First-principles data

r²SCAN+rVV10 gives MgScCl4 (P-3m1) (remark: the magnetic order is undecided) a maximum magnetic moment on an individual atom of 0.52 μB, a volume magnetization μ0M of 0.00 T and an energy change from FM to the most stable non-FM ordering of -1 meV per magnetic atom. DFT (PBEsol) predicts that Ti3Fe4Ge6 (P21/m) has a maximum magnetic moment on an individual atom of 1.77 μB, a volume magnetization μ0M of 0.00 T, a magnitude of the spin polarisation P at the Fermi energy of 0.00 % and an energy change from FM to the most stable non-FM ordering of -9 meV per magnetic atom. r2SCAN meta-GGA gives GaSi2 (Cmmm) a net magnetization of 0.00 μ_B/atom. r2SCAN meta-GGA gives B2As (C2/m) a B0 of 53 GPa. r²SCAN+U gives NiPd2O5 (P-3) a theoretical band-gap energy of 0.39 eV. r2SCAN meta-GGA predicts that Sr3La2As4 (P21/c) has a volume per atom of 29.9 Å³ per atom. r²SCAN+rVV10 gives ZrWO5 (P-1) a volume per atom of 12.3 Å³ per atom. r2SCAN meta-GGA predicts that CoSnGe (Pmc21) has a maximum magnetic moment on an individual atom of 1.02 μB, a volume magnetization μ0M of 0.00 T, a magnitude of the spin polarisation P at the Fermi energy of 0.00 % and an energy change from FM to the most stable non-FM ordering of -43 meV per magnetic atom. r2SCAN meta-GGA predicts that Li2TiF6 (P42/mnm) has an E_f of -3.51 eV per atom. r2SCAN meta-GGA predicts that Mo3BN5 (Cm) has a calculated density of 6.07 g/cm3, an energy relative to the most stable decomposition products of 82 meV/atom, a crystal binding energy relative to isolated atoms of 5.89 eV per atom and an electronic DOS g(EF) of 0.14 per eV per atom. r²SCAN+rVV10 predicts that Fe2AuAs (P4/mmm) has a net magnetization of 0.00 μ_B/atom. HSE06 hybrid DFT gives Fe3ScO6 (C2/c) a maximum magnetic moment on an individual atom of 3.97 μB, a volume magnetization μ0M of 0.00 T and an energy change from FM to the most stable non-FM ordering of -214 meV per magnetic atom. r2SCAN meta-GGA predicts that ZrMoO4 (P21/c) has an E_f of -2.90 eV per atom. HSE06 hybrid DFT gives MgTcCN (R3m) a theoretical band-gap energy of 0.85 eV. r²SCAN+U gives CuMgV2O6 (C2221) a calculated density of 3.72 g/cm3 and an energy relative to the most stable decomposition products of 176 meV/atom. r²SCAN+rVV10 gives YPd3Bi3 (P3m1) an E_f of -0.56 eV per atom.